Computed values

## Co3Ni4Pt2 [C2/m, monoclinic], (100) facet, film thickness 11.4 Å
HISS results
remark: doubtful: the cells may be in different spin or electronic states, so their differences needn't come from the stated change
net magnetic moment μ: 1.19 Bohr magnetons per atom

## LiHTe [Pmc21], (110) surface, 11.2 Å film
DFT-HSE06 results
calculated energy gap: 3.26 eV

## SrIrNiSb2, (100) film, about 11 Å thick (on the ordered crystal's own axes)
optB88-vdW results
D(E) averaged from about 0.2 eV below to about 0.2 eV above EF: 0.657 states/eV per atom

## Ba3Hf2MnO9 [P-3m1], neutral Hf vacancy, 30-atom cell
DFT-PBEsol results
remark: doubtful: the moment doesn't fit the electron count, so bands are partly filled on this k-mesh
total spin moment per cell: 4.201 Bohr magnetons
largest local spin magnetic moment μ_spin: 2.187 Bohr magnetons

## Nb6PdW [I4/mmm, tetragonal], (100) facet, film thickness 4.6 Å
DFT-HSE06 results
electron work function: 4.27 eV

## Se10Sn2TiZr2 [P3m1, trigonal], neutral Sn vacancy (VSn) (site 2 of 2), 45-atom cell, μi = μi(pure element)
DFT (LDA) results
remark: doubtful: it includes the strain energy of another functional's geometry
defect formation energy: 2.80 eV

## Ba2Pt3Si4Zn [C222, orthorhombic], Sr-for-Ba substitution (SrBa), site fraction 1/6
DFT-HSE06 results
D(E) averaged from about 0.4 eV below to about 0.4 eV above EF: 0.357 states/eV per atom

## C2CoGd [Cc, monoclinic]
DFT-r2SCAN results
net magnetic moment μ: 1.75 Bohr magnetons per atom